DFT results

At the binary-encounter-Bethe (BEB) theory on Hartree-Fock orbitals with an ωB97M-V threshold level, gaseous MoOCl(NMe2) (name: chloro(dimethylamido)oxomolybdenum) (remark: not checked against measurements; Hartree-Fock's electronic state may differ from DFT's; a ground state's spin is unsure) shows a total ionization cross section at an incident electron energy of 50 eV of 14.4 Å², a total ionization cross section at an incident electron energy of 70 eV of 15.6 Å², a total ionization cross section at an incident electron energy of 100 eV of 15.4 Å², a total ionization cross section at an incident electron energy of 200 eV of 12.6 Å², a total ionization cross section at an incident electron energy of 500 eV of 7.52 Å² and a total ionization cross section at an incident electron energy of 1000 eV of 4.59 Å². At the binary-encounter-Bethe (BEB) theory on Hartree-Fock orbitals with an ωB97M-V threshold level, gaseous Ta(NMe2) (name: (dimethylamido)tantalum) (remark: not checked against measurements; its ionization threshold is unsure; Hartree-Fock's electronic state may differ from DFT's) shows a total ionization cross section at an incident electron energy of 50 eV of 13.8 Å², a total ionization cross section at an incident electron energy of 70 eV of 14.1 Å², a total ionization cross section at an incident electron energy of 100 eV of 13.4 Å², a total ionization cross section at an incident electron energy of 200 eV of 10.3 Å², a total ionization cross section at an incident electron energy of 500 eV of 5.96 Å² and a total ionization cross section at an incident electron energy of 1000 eV of 3.59 Å². At the binary-encounter-Bethe (BEB) theory on Hartree-Fock orbitals with an ωB97M-V threshold level, gaseous Mn(iPr-amd) (name: (N,N'-diisopropylacetamidinato)manganese) (remark: not checked against measurements; Hartree-Fock's electronic state may differ from DFT's) shows a total ionization cross section at an incident electron energy of 50 eV of 25.6 Å², a total ionization cross section at an incident electron energy of 70 eV of 27.3 Å², a total ionization cross section at an incident electron energy of 100 eV of 26.8 Å², a total ionization cross section at an incident electron energy of 200 eV of 21.6 Å², a total ionization cross section at an incident electron energy of 500 eV of 12.9 Å² and a total ionization cross section at an incident electron energy of 1000 eV of 7.88 Å². At the binary-encounter-Bethe (BEB) theory on Hartree-Fock orbitals with an ωB97M-V threshold level, gaseous HfH (name: hafnium monohydride) (remark: not checked against measurements; its ionization threshold is unsure; Hartree-Fock's electronic state may differ from DFT's) shows a total ionization cross section at an incident electron energy of 50 eV of 7.06 Å², a total ionization cross section at an incident electron energy of 70 eV of 6.71 Å², a total ionization cross section at an incident electron energy of 100 eV of 6.02 Å², a total ionization cross section at an incident electron energy of 200 eV of 4.35 Å², a total ionization cross section at an incident electron energy of 500 eV of 2.41 Å² and a total ionization cross section at an incident electron energy of 1000 eV of 1.43 Å². At the binary-encounter-Bethe (BEB) theory on Hartree-Fock orbitals with an ωB97M-V threshold level, gaseous Si(NMe2) (name: (dimethylamido)silicon) (remark: not checked against measurements) shows a total ionization cross section at an incident electron energy of 50 eV of 11.3 Å², a total ionization cross section at an incident electron energy of 70 eV of 11.6 Å², a total ionization cross section at an incident electron energy of 100 eV of 11.0 Å², a total ionization cross section at an incident electron energy of 200 eV of 8.42 Å², a total ionization cross section at an incident electron energy of 500 eV of 4.82 Å² and a total ionization cross section at an incident electron energy of 1000 eV of 2.89 Å². At the binary-encounter-Bethe (BEB) theory on Hartree-Fock orbitals with an ωB97M-V threshold level, gaseous Zr(MeCp)Me(OMe) (name: methoxo(methyl)(methylcyclopentadienyl)zirconium) (remark: not checked against measurements; Hartree-Fock's electronic state may differ from DFT's) shows a total ionization cross section at an incident electron energy of 50 eV of 24.2 Å², a total ionization cross section at an incident electron energy of 70 eV of 25.6 Å², a total ionization cross section at an incident electron energy of 100 eV of 24.9 Å², a total ionization cross section at an incident electron energy of 200 eV of 19.8 Å², a total ionization cross section at an incident electron energy of 500 eV of 11.6 Å² and a total ionization cross section at an incident electron energy of 1000 eV of 7.03 Å². According to binary-encounter-Bethe (BEB) theory on Hartree-Fock orbitals with an ωB97M-V threshold, gaseous MoCp2F2 (name: bis(cyclopentadienyl)difluoromolybdenum) (remark: not checked against measurements; Hartree-Fock's electronic state may differ from DFT's) has a total ionization cross section at an incident electron energy of 50 eV of 24.8 Å², a total ionization cross section at an incident electron energy of 70 eV of 26.9 Å², a total ionization cross section at an incident electron energy of 100 eV of 26.8 Å², a total ionization cross section at an incident electron energy of 200 eV of 22.1 Å², a total ionization cross section at an incident electron energy of 500 eV of 13.3 Å² and a total ionization cross section at an incident electron energy of 1000 eV of 8.19 Å². At the binary-encounter-Bethe (BEB) theory on Hartree-Fock orbitals with an ωB97M-V threshold level, gaseous La(OMe)2 (name: dimethoxolanthanum) (remark: not checked against measurements; Hartree-Fock's electronic state may differ from DFT's) shows a total ionization cross section at an incident electron energy of 50 eV of 14.4 Å², a total ionization cross section at an incident electron energy of 70 eV of 15.0 Å², a total ionization cross section at an incident electron energy of 100 eV of 14.5 Å², a total ionization cross section at an incident electron energy of 200 eV of 11.5 Å², a total ionization cross section at an incident electron energy of 500 eV of 6.76 Å² and a total ionization cross section at an incident electron energy of 1000 eV of 4.11 Å². According to binary-encounter-Bethe (BEB) theory on Hartree-Fock orbitals with an ωB97M-V threshold, gaseous InMe(SMe) (name: (methanethiolato)(methyl)indium) (remark: not checked against measurements) has a total ionization cross section at an incident electron energy of 50 eV of 13.8 Å², a total ionization cross section at an incident electron energy of 70 eV of 14.2 Å², a total ionization cross section at an incident electron energy of 100 eV of 13.5 Å², a total ionization cross section at an incident electron energy of 200 eV of 10.6 Å², a total ionization cross section at an incident electron energy of 500 eV of 6.22 Å² and a total ionization cross section at an incident electron energy of 1000 eV of 3.79 Å². According to binary-encounter-Bethe (BEB) theory on Hartree-Fock orbitals with an ωB97M-V threshold, gaseous Ta(SH)4 (name: tetrakis(sulfanyl)tantalum) (remark: not checked against measurements; Hartree-Fock's electronic state may differ from DFT's) has a total ionization cross section at an incident electron energy of 50 eV of 19.5 Å², a total ionization cross section at an incident electron energy of 70 eV of 19.8 Å², a total ionization cross section at an incident electron energy of 100 eV of 18.6 Å², a total ionization cross section at an incident electron energy of 200 eV of 14.1 Å², a total ionization cross section at an incident electron energy of 500 eV of 7.95 Å² and a total ionization cross section at an incident electron energy of 1000 eV of 4.74 Å². At the binary-encounter-Bethe (BEB) theory on Hartree-Fock orbitals with an ωB97M-V threshold level, gaseous MoO(Me-amd) (name: (N,N'-dimethylacetamidinato)oxomolybdenum) (remark: not checked against measurements; Hartree-Fock's electronic state may differ from DFT's) shows a total ionization cross section at an incident electron energy of 50 eV of 17.8 Å², a total ionization cross section at an incident electron energy of 70 eV of 19.2 Å², a total ionization cross section at an incident electron energy of 100 eV of 19.0 Å², a total ionization cross section at an incident electron energy of 200 eV of 15.5 Å², a total ionization cross section at an incident electron energy of 500 eV of 9.33 Å² and a total ionization cross section at an incident electron energy of 1000 eV of 5.71 Å². At the binary-encounter-Bethe (BEB) theory on Hartree-Fock orbitals with an ωB97M-V threshold level, gaseous In(EtCp)Me (name: (ethylcyclopentadienyl)(methyl)indium) (remark: not checked against measurements) shows a total ionization cross section at an incident electron energy of 50 eV of 22.6 Å², a total ionization cross section at an incident electron energy of 70 eV of 23.7 Å², a total ionization cross section at an incident electron energy of 100 eV of 22.9 Å², a total ionization cross section at an incident electron energy of 200 eV of 18.2 Å², a total ionization cross section at an incident electron energy of 500 eV of 10.7 Å² and a total ionization cross section at an incident electron energy of 1000 eV of 6.55 Å².